DFT results

r²SCAN run on Cu3Au-type TiIr3, +2% biaxial strain in (111), no Poisson relaxation finished: mean NN distance = 2.741 Å, minimum distance from Ir to its nearest neighbors = 2.741 Å, longest Ir bond length in the first coordination shell = 2.777 Å
HSE12 run on MgMnPt2 (space group Pmmm), at 3 GPa finished: computed bandgap = 0.00 eV
HSE06 run on ordered Ge0.25Sn0.75O2 (space group C2/m, #12) finished: computed bandgap = 2.82 eV
HSE12s run on WRu2VC4 (space group Pmm2, #25) finished: DOS near EF (about ±0.2 eV) = 0.125 states/eV per atom